{"formula": "HfTiN", "sg": "Pm, no. 6", "xc": "LDA", "remark": "doubtful: it includes the strain energy of another functional's geometry", "heat of formation [eV/atom]": -1.7}
{"formula": "ZrC", "sg": "F-43m", "case": "on the lattice of TiC", "xc": "HSE06", "computed lowest direct bandgap [eV]": 1.018}
{"formula": "Cs2CuAlCl6", "sg": "Fm-3m, no. 225", "xc": "PET-OMAD-S (machine-learned potential)", "heat of formation [eV/atom]": -1.5}
{"formula": "HfZr3O8", "sg": "P-4m2", "case": "+0.75% biaxial strain in the (100) plane", "xc": "PBE", "E(ε) − E(0) [meV atom⁻¹]": 0.787, "mean in-plane stress σ_∥ (positive = tensile) [GPa]": 1.758}
{"formula": "N-melilite La2Si3N4O3", "xc": "AM05", "directional harmonic mean hole mass ⟨1/m_h*⟩⁻¹ [m_0]": 1.473}
{"formula": "zinc-blende Sn0.5Ge0.5", "xc": "LDA", "volume [Å³ per atom]": 28}
{"formula": "YAlN2", "sg": "R-3m, no. 166", "xc": "PET-OMAD-S (machine-learned potential)", "volume [Å³ per atom]": 11}
{"formula": "CeO", "sg": "Fm-3m, no. 225", "case": "-1.5% biaxial strain parallel to (111)", "xc": "r2SCAN", "remark": "without LO-TO splitting", "highest-frequency Γ mode without LO–TO splitting [1/cm]": 372}
{"formula": "HfTaSe4", "sg": "P2/m, no. 10", "case": "+2.4% biaxial strain in (100), no Poisson relaxation", "xc": "PBE+D3(BJ)", "density of states N(E) averaged over approximately E_F ± 0.2 eV [states/eV per atom]": 0.378, "E(ε) − E(0) [meV atom⁻¹]": 12.33, "mean in-plane stress σ_∥ (positive = tensile) [GPa]": 3.463}
{"formula": "BaPbTi2O6", "sg": "Pmm2, no. 25", "case": "+0.8% biaxial strain parallel to (010)", "xc": "PBEsol", "remark": "doubtful", "directional harmonic mean hole mass ⟨1/m_h*⟩⁻¹ [m_0]": 1.046}
{"formula": "Fe3Pt2", "sg": "P4/mmm, no. 123", "case": "FM state", "xc": "r2SCAN", "magnetic moment per atom [μB/atom]": 2.0}
{"formula": "BaSrZr2O6", "sg": "Amm2, no. 38", "case": "+3% biaxial strain parallel to (100)", "xc": "PBEsol", "average electron effective mass [m_0]": 0.67}
{"formula": "ZnIn2S4", "sg": "Ama2, no. 40", "xc": "PET-OMat-S (machine-learned potential)", "heat of formation [eV/atom]": -0.6}
{"formula": "Pb2ZrTiO6", "sg": "Pmm2, no. 25", "xc": "PBE", "remark": "without LO-TO splitting", "highest-frequency Γ mode without LO–TO splitting [1/cm]": 718}
{"formula": "CuNiF4", "sg": "Cmmm, no. 65", "case": "+3% [100] uniaxial strain, lateral dimensions fixed", "xc": "PBE", "remark": "doubtful", "density of states N(E) averaged over approximately E_F ± 0.2 eV [states/eV per atom]": 0.646, "spin polarization near E_F [%]": 89.99, "maximum spin magnetic moment on a single atom [μB]": 1.576, "E(ε) − E(0) [meV atom⁻¹]": 6.147, "uniaxial stress σ (positive in tension) [GPa]": 5.335}
{"formula": "FeB-type TiSi", "sg": "Pnma", "case": "+3.6% biaxial strain in the (001) plane, other dimensions held", "xc": "PBE", "computed band-gap energy [eV]": 0.0, "experimental value": "unstrained TiSi (Pnma): band gap 0 eV (metallic, no gap)"}
{"formula": "Au2CuSn3", "sg": "P63/mcm", "xc": "PET-MAD-S 1.6 (machine-learned potential)", "lowest zone-centre optic mode frequency (negative when imaginary) [1/cm]": 29.72}
{"formula": "TiMoS2Se2", "sg": "P3m1, no. 156", "case": "+3% biaxial strain parallel to (0001)", "xc": "rVV10", "volume [Å³ per atom]": 21}
{"formula": "HfVTiN3", "sg": "P-3m1, no. 164", "case": "ordering with P-3m1 symmetry, 33% of pairs unlike", "xc": "PET-OMat-S (machine-learned potential)", "shear modulus (VRH average) [GPa]": 135.8, "modulus of elasticity (Hill average) [GPa]": 344.2, "highest Gamma-point phonon wavenumber of the calculated cell [1/cm]": 574.7, "energy difference ΔE with respect to the P3m1 ordered configuration [meV atom⁻¹]": 5.510, "Poisson's ratio (Hill)": 0.268, "polycrystalline longitudinal elastic wave velocity v_l [km s⁻¹]": 6.992}
{"formula": "NbVN2", "sg": "Imm2, no. 44", "xc": "PBEsol", "computed band-gap energy [eV]": 0.0}
{"formula": "PtCdPb", "sg": "P-43m", "xc": "RPBE", "heat of formation [eV/atom]": -0.2}
{"formula": "ScIn2GaN4", "sg": "P3m1", "case": "+2.4% biaxial strain in the (0001) plane", "xc": "GLLB-SC", "computed band-gap energy [eV]": 1.6}
{"formula": "cubic spinel ZnIn2O4", "case": "+1% biaxial strain parallel to (001)", "xc": "HSE06@PBE", "computed lowest direct bandgap [eV]": 2.579}
{"formula": "MgGeN2", "sg": "R3m, no. 160", "xc": "PET-MAD-S 1.6 (machine-learned potential)", "compression modulus [GPa]": 137}